ZnIn₄Ga₅ (#1), Li dopant on a Ga site (site 1 of 5), site fraction 1/15
functional: DFT-PBEsol
N(E) within ~0.4 eV of EF: 0.398 states/eV per atom

ditantalum silicide (Ta₂Si) (#140)
functional: DFT-PBEsol
N(E) within ~0.4 eV of EF: 0.595 states/eV per atom

V₃GaN (#63), neutral vanadium vacancy (site 2 of 2), 30 atoms per supercell
functional: DFT-HSE06
N(E) within ~0.4 eV of EF: 0.442 states/eV per atom

SrLaRu₂Ge₂ (#99), Ba dopant on a La site, site fraction 1/4
functional: DFT-r2SCAN
N(E) within ~0.4 eV of EF: 0.552 states/eV per atom

IrCuB (#43), neutral Cu interstitial, 24 atoms per supercell
functional: DFT-HSE06
N(E) within ~0.4 eV of EF: 0.179 states/eV per atom

MgTiFe₄ (#216), Ag dopant on a Mg site, site fraction 1/4
functional: WC
remark: doubtful
N(E) within ~0.4 eV of EF: 0.938 states/eV per atom
spin polarisation of the electronic states near the Fermi level: -17.78 %
net spin magnetization integrated over the cell: 26.84 μ_B
highest spin moment of any atom: 2.013 μ_B

PdNi₂Ge₄ (#166), Pt dopant on a Ni site, site fraction 1/8
functional: r²SCAN+SOC
N(E) within ~0.4 eV of EF: 0.334 states/eV per atom

Y₁₂Pb₂As₇Sb₇ (#2), closely spaced impurity pair
functional: OFR2
N(E) within ~0.4 eV of EF: 0.299 states/eV per atom

LuFe₄B (#191)
functional: DFT-PBEsol
N(E) within ~0.4 eV of EF: 0.864 states/eV per atom
spin polarisation of the electronic states near the Fermi level: -18.19 %
highest spin moment of any atom: 2.264 μ_B

HfRh₆Ge₃P (#187), neutral Rh vacancy (11-fold site), 33 atoms per supercell
functional: DFT-PBEsol
N(E) within ~0.4 eV of EF: 0.451 states/eV per atom

Ti₁₁MoSe₁₆ (#6)
functional: HSEsol
N(E) within ~0.4 eV of EF: 0.386 states/eV per atom

LaIrZn (#62), neutral La vacancy, 24 atoms per supercell
functional: DFT-PBEsol
N(E) within ~0.4 eV of EF: 0.466 states/eV per atom